DFT results

Formula  System  Functional  Remark  Minimum internuclear distance at a collision energy of 1 eV [Å]  Minimum internuclear distance at a collision energy of 3 eV [Å]  Minimum internuclear distance at a collision energy of 10 eV [Å]  Minimum internuclear distance at a collision energy of 30 eV [Å]  Minimum internuclear distance at a collision energy of 100 eV [Å]  Minimum internuclear distance at a collision energy of 300 eV [Å]
neutral Co atom interacting with a neutral Cs atom in vacuum  lowest electronic state found, head-on collision, vs. center-of-mass energy  scalar-relativistic ωB97M-V  not checked against measurements  2.092  1.868  1.598  1.353  1.089  0.865